Simulation summary

free pair of neutral lanthanum and platinum atoms, lowest electronic state found, classical scattering by the repulsive part of the potential, by centre-of-mass energy / scalar-relativistic ωB97M-V (remark: not checked against measurements) / σMT(E = 100 eV): 5.48 Å² / σMT(E = 300 eV): 3.76 Å² / σMT(E = 1000 eV): 2.26 Å² / σMT(E = 3000 eV): 1.28 Å²
non-crystalline In-Ga oxide of metal composition In:Ga = 3:1, In atom (neighbours O at 2.07, 2.10, 2.14, 2.22 and 2.29 Å; nearest metal Ga at 3.03 Å), defect-free, quenched sample 2 / DFT-r2SCAN (remark: not checked against measurements; a learned potential made the glass) / initial-state chemical shift of the In 1s binding energy from its mean in the defect-free film: -0.09 eV
hydroxylated rutile SnO2(110), with 4.7 terminal OH and 4.7 bridging OH per nm², after adsorbing 1.6 HF per nm², 1.29 nm² cell / HSE06//r²SCAN+rVV10 (remark: sensitive to the slab's thickness) / vacuum level offset between the modified and unmodified surfaces (modified minus unmodified), referenced to the bulk-like region of the slab: -0.07 eV
free-standing (0001)-cut membrane of corundum-structured Ga2O3 (R-3c) comprising 4 cationic layers, indexed on a 5.0 × 5.0 × 13.4 Å cell, bare / one-shot HSE06 on r²SCAN+rVV10 orbitals and geometries (remark: not checked against measurements; the k-mesh can miss a band edge) / mean ionization potential (IP) of the top and bottom surfaces: 7.96 eV / electron affinity averaged over both surfaces: 3.27 eV / theoretical energy band gap (counting any surface states): 4.7 eV
monoclinic HfO2 (P21/c), interstitial P, with the pure elements as reservoirs / DFT-HSE06 (remark: a lower state may be missing; an unsure finite-size correction; not checked against measurements) / defect formation energy of the +5 charge state for EF at the valence band edge: -9.53 eV
amorphous indium gallium zinc oxide with an atomic ratio of In:Ga:Zn = 1:3:2, O atom (bonded to 1 In, 1 Ga and 1 Zn; 3.21 Å from the defect) at interstitial H (charge -1; as H on metal; nearest metals In at 1.7 Å, Zn at 1.9 Å, Ga at 2.3 Å, Ga at 2.9 Å and In at 3.3 Å) / DFT-r2SCAN (remark: not checked against measurements; a learned potential made the glass; usually not the lowest form at this charge; without the cell's charged background, about 0.2 eV higher per unit of positive charge; with the core hole its sign may differ) / initial-state chemical shift of the O 1s binding energy from its mean in the defect-free film: -0.08 eV / initial-state ΔBE(O 1s) vs. the same atom without the defect: 0.08 eV
the reaction Ta(N(CH3)2)5(g) + 4 SiH2I2(g) → TaSi2(s) + 2 SiI4(g) + 5 HCN(g) + 13/2 H2(g) + 5 CH4(g) / RPBE//rev-vdW-DF2 (remark: this method missed its lab check, putting depositions too far uphill) / reaction energy (electronic): 3.48 eV / reaction free energy at 200 °C with each gas at 1 bar: -6.57 eV / reaction free energy at 300 °C with each gas at 1 bar: -8.37 eV / reaction free energy at 400 °C with each gas at 1 bar: -10.18 eV
α-quartz silicon dioxide (P3221), F–H defect pair (F_{O}–H_{i}), charge +1, spin 1/2, about C1 symmetry, nucleus: H with 1 Si at 1.98 Å and 2 O at 2.25 to 2.27 Å, part of the defect and with the most spin / r²SCAN on HSE06 geometries (remark: this charge is never the stable one) / ¹H isotropic hyperfine coupling constant: 1349 MHz / ¹H dipolar hyperfine coupling T (A∥ = a_iso + 2T): 7.43 MHz / N↑ − N↓ in the atom's Voronoi cell: 0.740 electrons
In-O bond-breaking reaction in wet etching of In silicate by aqueous HF (cluster model In(OH)2(H2O)-OSi(OH)3), 3 further explicit waters, etchant at 1 mol/L, a path on which the metal first binds the new group / r²SCAN-D4/SMD//B3LYP-D4 (remark: this method missed its lab check; includes the metal's uptake of water; the metal may hold too few waters; forms with a further bridge, which can be much lower, were left out) / ΔGRC relative to isolated reactants (T = 25 °C): -49.0 kJ mol⁻¹ / ΔG_TS1 relative to the sum of the isolated reactants (In–F bond making, T = 25 °C): -31.1 kJ mol⁻¹ / Gibbs free energy of the first intermediate (bond intact, new non-water ligand on the metal) relative to the separated reactants at 25 °C: -62.7 kJ mol⁻¹ / relative Gibbs energy of TS2 (2 H transfers, 25 °C, separated reactants = 0): -46.0 kJ mol⁻¹ / ΔG(separated reactants → Int2) at 25 °C, with the bond still intact and a new ligand other than water on the metal: -47.1 kJ mol⁻¹ / TS3 free energy vs. free reactants (In-O bond rupture, 25 °C): -30.5 kJ mol⁻¹
Hf0.5Zr0.5O2(100) thin-film capacitor (tetragonal P42/nmc phase, W(110) electrodes, short-circuited), 8 cation planes thick, ordered alloy, clamped to the polar phase's lattice, pseudocubic indices, fourfold axis in the plane along the polar phase's long axis, bcc W strained to fit the film, abrupt single-domain model / LDA on r²SCAN+rVV10 geometries (remark: not checked against measurements) / absolute value of the out-of-plane field Ez in the film: 0.1 MV/cm
Mo(110) (clean surface), surface Mo atom (bonded to 10 Mo, and to N of the adsorbate; 0.2 Å above the adsorbate-free surface's top heavy atom; one of 4 alike) beside the adsorbed product of the step Ta(NMe2)5 → Ta(NMe2)4* + NMe2*, coverage 0.89 per nm² / PBEsol ΔSCF on r²SCAN+rVV10 geometries (remark: its lab check passed, but had no case like this; the product may have lower forms) / Mo 3d5/2 BE (vs. EF, one-point calibration to experiment): 227.81 eV / Mo 3d5/2 CLS relative to the substrate component: -0.09 eV
monoclinic zirconium dioxide (P21/c), C–vacancy defect pair (C_{O}–V_{O}), in the lowest form on its migration path / DFT-PBEsol (remark: not checked against measurements) / Ω_rel at q = 0: 6.0 Å3
gaseous LaCl3, name: lanthanum trichloride / binary-encounter-Bethe (BEB) theory on Hartree-Fock orbitals with an ωB97M-V threshold (remark: not checked against measurements; Hartree-Fock's electronic state may differ from DFT's) / σ_ion (total, electron impact, 100 eV): 13.7 Å² / σ_ion (total, electron impact, 200 eV): 10.6 Å² / σ_ion (total, electron impact, 500 eV): 6.03 Å² / σ_ion (total, electron impact, 1000 eV): 3.61 Å²
amorphous Si3N4 with 4.3 NH2 and 4.3 NH per nm², triethylaluminium adsorbed, 1.16 nm² cell, gas at 10 Pa / transition-state theory on optB88-vdW//r²SCAN+rVV10 (remark: not checked against measurements; one patch of a glass that a learned potential made; the slab has a lower form) / log10(θ) at adsorption-desorption equilibrium for the intact molecule, 250 °C, reactions ignored: 0.0
initially clean Pt(111) after adsorption of 5.0 H atoms per nm², 0.80 nm² cell / r²SCAN+rVV10 (remark: r2SCAN+rVV10's magnetism here may be an artefact) / number of back bonds broken in the simulation cell: 0.0
gaseous c-C4F6, name: hexafluorocyclobutene / ωB97M-V//ωB97X-D3(BJ) / C 2p weight in the hole orbital created by vertical ionization: 59 % / F 2p weight in the hole orbital created by vertical ionization: 33 % / portion of the vertically ionised orbital falling outside the shells occupied in the free atoms: 7 % / r_rms (ionized orbital, vertical ionization): 1.5 Å